Si₂CGe(100) slab (space group No. 5), film 12.0 angstroms in thickness
functional: hybrid DFT (HSE06)
remark: doubtful: it includes the strain energy of another functional's geometry
surface energy: 1.17 J/m²

Ir₂BiO₆(112̄0) slab (space group No. 162), film 10.6 angstroms in thickness
functional: DFT-PBEsol
remark: not the ground state; doubtful
surface energy: 1.32 J/m²

Y₂GeCl₂ (space group No. 166)
functional: r2SCAN+D3(BJ)
lattice constant a: 4.062 Å
lattice constant c: 27.66 Å

La₃CoBi(100) slab (space group No. 140), film 14.9 angstroms in thickness
functional: WC
calculated band gap: 0.00 eV

Mg₂CdZn₂Te₅ (space group No. 119), Bi_{Mg}, site fraction 1/6
functional: DFT-PBEsol
remark: doubtful: it relaxed to a cell whose proportions differ from the given one's by over 8%
net spin moment of the cell: 1 μB
largest spin moment on one atom: 0.305 μB

La₂PdAu₃Ge₄ (space group No. 99), In_{Au} (5-fold site), site fraction 1/12
functional: PET-MAD-S 1.6 (machine-learned potential)
substitution energy: 0.93 eV

MnCuIn₂ (space group No. 123)
functional: AM05
calculated band gap: 0.00 eV

PuIr3B2 (space group P6/mmm), Pd substituting for Ir, 1 in 18
functional: DFT (LDA)
density of states within about 0.4 eV of the Fermi level: 1.189 states/eV per atom
spin polarisation near the Fermi level: 74.14 %
net spin moment of the cell: 30 μB
largest spin moment on one atom: 4.768 μB

FeIr₅ (space group No. 123), Al_{Fe}, site fraction 1/8
functional: DFT-PBEsol
lattice constant a: 2.699 Å
lattice constant c: 11.21 Å
mean distance from the doped site to its 12 nearest neighbours: 2.656 Å
change in volume per atom: 0.393 %

NiPtSe₄ (space group No. 1)
functional: SOGGA
remark: doubtful: it includes the strain energy of another functional's geometry
formation energy: -0.34 eV per atom

La₅Ag₄Cu(110) slab (space group No. 123), film 10.4 angstroms in thickness
functional: DFT-PBEsol
density of states within about 0.2 eV of the Fermi level: 1.105 states/eV per atom

Ti3Ru4Al (space group Fmmm)
functional: PET-OMat-S (machine-learned potential)
volume: 14.4 Å³ per atom

La2S2Po (space group P-3m1)
functional: DFT (r2SCAN)
formation energy: -2.26 eV per atom

Y₅Ru₄Ga (space group No. 123)
functional: hybrid DFT (HSE06)
remark: doubtful
density of states within about 0.2 eV of the Fermi level: 0.502 states/eV per atom

CoCrAs₂(100) slab (space group No. 31), film 3.5 angstroms in thickness
functional: PBEsol+SOC
work function: 5.10 eV

Ca₂AuGe₂(010) slab (space group No. 12), film 6.6 angstroms in thickness
functional: hybrid DFT (HSE06)
work function: 3.64 eV

Ba₄Cu₃O₆Se (space group No. 229), V_{O}⁰, 28 atoms/cell
functional: AM05
density of states within about 0.4 eV of the Fermi level: 0.215 states/eV per atom

Hf5C4N (space group C2/m)
functional: HISS
density of states within about 0.4 eV of the Fermi level: 0.112 states/eV per atom

CaPdNiAl₅ (space group No. 44), V_{Ni}⁰, 32 atoms/cell
functional: r2SCAN+rVV10
density of states within about 0.4 eV of the Fermi level: 0.336 states/eV per atom

Bi₂Ge₃O₉ (space group No. 176), Br_{O} (next to 1 Ge), site fraction 1/18
functional: r2SCAN+D3(BJ)-ATM
net spin moment of the cell: 1 μB
largest spin moment on one atom: 0.148 μB

TiPd8 (space group I4/mmm)
functional: MACE-MPA-0 (machine-learned potential)
elastic constant C44: 87.62 GPa
Poisson's ratio (Hill average): 0.341
longitudinal speed of sound in a polycrystal: 4.716 km/s
transverse speed of sound in a polycrystal: 2.316 km/s
elastic Debye temperature: 311.7 K

WGe₂ (tungsten digermanide) (space group No. 139), (101) face, film 15.3 angstroms in thickness
functional: DFT (r2SCAN)
surface energy: 1.51 J/m²

Cs₃H₂Br (space group No. 164), V_{Cs}⁰ (next to 6 H), 24 atoms/cell
functional: hybrid DFT (HSE06)
calculated widest gap near the Fermi level: 3.599 eV
calculated gap between filled and empty levels: 0.000 eV
net spin moment of the cell: 1 μB
largest spin moment on one atom: 0.152 μB

Co7Pd4Ni5 (space group Pmm2)
functional: HISS
remark: doubtful: the cell isn't fully relaxed
density of states within about 0.4 eV of the Fermi level: 0.315 states/eV per atom
spin polarisation near the Fermi level: -30.68 %
largest spin moment on one atom: 2.578 μB